HSE06 hybrid DFT gives NiCu2 (space group P-3m1) a lowest optical phonon frequency at Γ (imaginary shown as negative) of 101.2 cm⁻¹.
DFT-LDA gives HfZnGa2 (space group P4/mmm) a lowest optical phonon frequency at Γ (imaginary shown as negative) of 121.0 cm⁻¹.
r2SCAN meta-GGA gives In4P3As (space group Amm2) a lowest optical phonon frequency at Γ (imaginary shown as negative) of 48.68 cm⁻¹, a directionally averaged lattice thermal conductivity κ_L at 300 K of 39.30 W/m-K and an orientation-averaged phonon thermal conductivity at 300 K for isotopically pure material of 39.47 W/m-K.
HSE06+D3(BJ) gives lithium fluorosulfonate (LiSO3F) (space group C2/m) ((001)-plane biaxial strain: +0.75%) a lowest optical phonon frequency at Γ (imaginary shown as negative) of 13.95 cm⁻¹.
DFT (PBEsol) predicts that Nb6VPt (space group Pm-3) has a lowest optical phonon frequency at Γ (imaginary shown as negative) of 115.5 cm⁻¹, a dimensionless electron–phonon coupling λ_el-ph of 0.847 and an electron mean free path λ (300 K) of 1.565 nm.
r2SCAN meta-GGA gives WAlO4 (space group Cmmm) a lowest optical phonon frequency at Γ (imaginary shown as negative) of 160.1 cm⁻¹.
DFT (PBEsol) gives KNbS2 (space group P-6m2) a lowest optical phonon frequency at Γ (imaginary shown as negative) of 116.6 cm⁻¹, a mean high-frequency relative permittivity of 10.46 and a mean long-wavelength refractive index of 3.233.
DFT (PBEsol) predicts that LuZr3In2 (space group P-3m1) (at the lattice parameters of HfZr3In2) has a lowest optical phonon frequency at Γ (imaginary shown as negative) of 65.86 cm⁻¹.